Computed values

rev-vdW-DF2 run on (010) CdHgSe₂ surface [No. 8], 4.3 Å slab finished: ionization potential = 5.56 eV
SevenNet-0 (machine-learned potential) run on Pd₂NiAu [No. 166] finished: volume = 15.3 Å³/atom
r2SCAN meta-GGA run on InGa₃Al₄Sb₇As [No. 1] finished: volume = 29.1 Å³/atom
r²SCAN+SOC run on Hf3TaRu4 [P4/mmm], neutral Ru vacancy (14-fold site), 32-atom cell (remark: doubtful) finished: density of states within about 0.4 eV of the Fermi level = 0.413 states/eV per atom
DFT-LDA run on Ga₂AlN₂P [No. 156], In_Ga (next to 4 N), 1 out of 8 (remark: doubtful: it includes the strain energy of another functional's geometry) finished: substitution energy = 0.92 eV
HSE06 hybrid DFT run on gamma′-Ni3Al [Pm-3m], Pt substituting for Ni, 1 in 24 (remark: doubtful) finished: substitution energy = -0.81 eV
DFT-LDA run on HgTeCl [No. 2], 2D form, 3 ML finished: hole mass (harmonic mean over directions) = 0.266 m_e
DFT-LDA run on Zr2InSn [P4/mmm], neutral Sn-on-In antisite, 32-atom cell, from the pure elements (remark: doubtful: it includes the strain energy of another functional's geometry) finished: formation energy = -0.12 eV
r²SCAN+rVV10 run on Mg₄Ag₈Ga₄OF₂₇ [No. 6] finished: calculated widest gap near the Fermi level = 1.661 eV, calculated gap between filled and empty levels = 0.259 eV
r2SCAN meta-GGA run on MgZn₃S₂Se₂ [No. 156], neutral V_S (site 2 of 4), 64 atoms/cell finished: calculated widest gap near the Fermi level = 1.621 eV, calculated gap between filled and empty levels = 1.621 eV
HSE06 hybrid DFT run on Hf₂CoAu [No. 11] (remark: doubtful: it includes the strain energy of another functional's geometry) finished: formation energy = -0.29 eV/atom
GGA-PBEsol run on TaMn2Si [Fm-3m], (110) surface, 4.1 Å film finished: surface energy = 2.58 J/m2